| crystal | symmetry | case | method | remark | smallest-magnitude principal component of the indium-115 hyperfine interaction [MHz] | A(¹¹⁵In) principal value (second largest in magnitude) [MHz] | ¹¹⁵In hyperfine A-tensor eigenvalue with the largest absolute value [MHz] |
|---|---|---|---|---|---|---|---|
| bixbyite diindium trioxide | Ia-3 | N-vacancy pair (N_O–V_In), charge 0, spin 1, on the In site with 6 O at a mean 2.19 Å, about C1 symmetry, nucleus: In with 6 O at 2.12 to 2.22 Å, 4.91 Å from the atom with the most spin | HSE | the isotropic part lacks core polarization | 4.26 | 4.36 | 5.92 |